Computed values

Formula  Space group  Theory  B0 [GPa]
monoclinic MnMgOS  Cm, #8  MACE-MPA-0 (machine-learned potential)  88